(CH3)2NNH2* → N(CH3)2* + NH2* on rhodium(111) with a preadsorbed acac layer of 1.9 acac per nm², 1.57 nm² cell, acac: acetylacetonate by rev-vdW-DF2 => transition-state N–N bond length for the bond being broken 2.72 Å, imaginary frequency of the transition state (magnitude, rigid slab) 88 cm⁻¹, Bader charge on the adsorbate in the transition state (net) -0.19 e, ΔZPE‡ (forward) -0.20 eV